{"formula": "H-covered Si(110) surface, apart from the reacting sites", "case": "reaction Si2H6(g) → SiH3* + SiH3* (dissociative adsorption) at two top atoms that surface each other across a trough (bare Si and bare Si), surface supercell of 1.25 nm²", "xc": "transition-state theory on HSE06-D3(BJ)//r2SCAN+rVV10", "remark": "r2SCAN+rVV10 missed its lab check on barriers; a barrierless path may exist", "log10 of the reaction rate per free site in s⁻¹ from the gas at 1 Torr and 400 °C": 1.8, "log10 of the reaction rate per free site in s⁻¹ from the gas at 1 Torr and 600 °C": 2.0, "log10 of the reaction rate per free site in s⁻¹ from the gas at 1 Torr and 800 °C": 2.2, "log10 of the reaction rate per free site in s⁻¹ from the gas at 1 Torr and 1000 °C": 2.3, "log10 of the rate constant in s⁻¹ from the adsorbed state at 400 °C": 8.1, "log10 of the rate constant in s⁻¹ from the adsorbed state at 600 °C": 8.8}
{"formula": "amorphous SiO2 with 4.1 OH per nm²", "case": "reaction O-H* + Si(nPr)Cl3 → O-SiCl3* + C3H8 (first ligand exchange), 1.45 nm² cell", "xc": "transition-state theory on r2SCAN+rVV10", "remark": "this method missed its lab check on barriers; one patch of a glass that a learned potential made", "log10 of the reaction rate per free site in s⁻¹ from the gas at 1 Torr and 100 °C": -17.6, "log10 of the reaction rate per free site in s⁻¹ from the gas at 1 Torr and 200 °C": -14.1, "log10 of the reaction rate per free site in s⁻¹ from the gas at 1 Torr and 300 °C": -11.8, "log10 of the reaction rate per free site in s⁻¹ from the gas at 1 Torr and 400 °C": -10.1, "log10 of the rate constant in s⁻¹ from the adsorbed state at 100 °C": -14.4, "log10 of the rate constant in s⁻¹ from the adsorbed state at 200 °C": -8.8}